First-principles data

GGA-PBEsol gives BaMgPO4F [C2/c] a θ_D from the mean sound velocity of 363.1 K.
GGA-PBEsol predicts that Au2HgSiS2Se2 [C2] has a θ_D from the mean sound velocity of 130.5 K.
GGA-PBEsol gives Sr2PtZn [R3m] a θ_D from the mean sound velocity of 143.5 K.
GGA-PBEsol predicts that In3GaPSb3 [R3m] has a θ_D from the mean sound velocity of 221.2 K.
GGA-PBEsol predicts that Zr3HfSi4 [Pm] has a θ_D from the mean sound velocity of 490.6 K.
GGA-PBEsol predicts that CsSnGaF6 [P1] has a θ_D from the mean sound velocity of 190.6 K.
GGA-PBEsol gives LiY2Ag [P4/mmm] a θ_D from the mean sound velocity of 258.5 K.
GGA-PBEsol predicts that CsCl3 [R-3m] has a θ_D from the mean sound velocity of 141.5 K.
HSE gives ZrPtPd2 [P4/mmm] a θ_D from the mean sound velocity of 359.1 K.
N12 predicts that RbSiH3 [P21/m] has a θ_D from the mean sound velocity of 214.7 K.
GGA-PBEsol gives Ca2Zn2Sb2O [P63/mmc] a θ_D from the mean sound velocity of 287.0 K.
r²SCAN gives TiRuSi [Pnma] a θ_D from the mean sound velocity of 481.1 K.
PET-OMat-S (machine-learned potential) gives Pt4Pd4MgCd [C2/m] a θ_D from the mean sound velocity of 259.6 K.
MACE-MPA-0 (machine-learned potential) predicts that Ba3ZrSnPbO9 [P3m1] has a θ_D from the mean sound velocity of 428.4 K.
LDA gives Zn2Hg2SSe2Te [Pmm2] a θ_D from the mean sound velocity of 198.4 K.
GGA-PBEsol predicts that ZrNi2Cu [P4/mmm] has a θ_D from the mean sound velocity of 389.6 K.
GGA-PBEsol predicts that AlPS2Te2 [P1] has a θ_D from the mean sound velocity of 185.3 K.
GGA-PBEsol gives ZrPt2Cu [I4/mmm] a θ_D from the mean sound velocity of 316.6 K.
GGA-PBEsol predicts that TaS [P-6m2] has a θ_D from the mean sound velocity of 395.3 K.
GAM predicts that MoIr5 [Cmmm] has a θ_D from the mean sound velocity of 451.5 K.
GGA-PBEsol predicts that Sc6InN7 [R-3] has a θ_D from the mean sound velocity of 794.3 K.
GGA-PBEsol predicts that Ba2MgBi2 [Cmc21] has a θ_D from the mean sound velocity of 156.6 K.
LDA gives SrCd2F6 [P-31m] a θ_D from the mean sound velocity of 260.3 K.
GGA-PBEsol gives In4Ga2P3Sb3 [Pmm2] a θ_D from the mean sound velocity of 248.3 K.
HSE gives Ti4NiPd [Cmmm] a θ_D from the mean sound velocity of 436.6 K.
HSE gives Cd4STe3 [I-42m] a θ_D from the mean sound velocity of 176.2 K.
GGA-PBEsol predicts that K2LiI2Br [Immm] has a θ_D from the mean sound velocity of 150.3 K.
GGA-PBEsol predicts that CsSbS2 [R3m] has a θ_D from the mean sound velocity of 236.1 K.
SOGGA gives Zr2AgGa [P4/mmm] a θ_D from the mean sound velocity of 304.8 K.
GGA-PBEsol gives CaPd2Sn [R-3m] a θ_D from the mean sound velocity of 243.6 K.
r²SCAN gives BaAlGaO4 [P1] a θ_D from the mean sound velocity of 387.9 K.
rev-vdW-DF2 gives CaLiP [P63/mmc] a θ_D from the mean sound velocity of 542.9 K.